crystal	system	method	remark	H binding energy relative to interstitial H 5.8 Å into a-InGaZn4O7, positive if bound, E_F at the VBM of a-InGaZn4O7 [eV]	E_b (positive if bound) vs. interstitial H 5.8 Å into amorphous InGaZn4O7, E_F at the conduction band minimum of amorphous InGaZn4O7 [eV]
substitutional Hf on an Zn site with added H near the amorphous HfO2/amorphous InGaZn4O7 interface	at a depth of 2.1 Å in amorphous InGaZn4O7 from interface 1	DFT-r2SCAN	one site in one model; not checked against measurements	0.57	0.57